formula	space group	system	theory	specific surface energy [J m-2]
tetragonal Ni3CoFe	I4mm	(110) slab, t_film = 6.9 Å	PBEsol	2.74